Simulation summary

Within ωB97M-V//ωB97X-D3(BJ), gaseous Zr(MeCp)⁻ (anion of: (methylcyclopentadienyl)zirconium) (remark: spin-contaminated) is found to have a multiplicity of the most stable spin state of 3.